RbGa₁₂As₁₁ (Pm-3n) was studied in r2SCAN+rVV10, where its theoretical density equals 4.79 g/cm^3 and its E_coh equals 3.24 eV atom⁻¹.